First-principles data

crystal	space group	case	method	remark	result
AuRb₃Br₂	Immm	-	HSE06	-	G_VRH 5.98 GPa; VRH-averaged elastic modulus E 15.23 GPa; Poisson's ratio (Hill) 0.273; polycrystalline P-wave velocity 2.216 km s⁻¹; transverse elastic wave velocity in the polycrystal 1.237 km s⁻¹; θD from the mean sound velocity 116.7 K
AlCu₂Ba (112̄0)	R3̄m	slab thickness = 12.8 Å	PBEsol	-	WF 3.19 eV
Sc3PdAg3O8	C2/m	Hg substituting for Ag (site 2 of 2), 1 in 6	vdW-DF2	doubtful: it includes the strain energy of another functional's geometry	substitutional energy 0.01 eV
BiMgCa (100)	I4/mmm	slab thickness = 6.8 Å	v2-sregTM	-	calculated energy gap 0.00 eV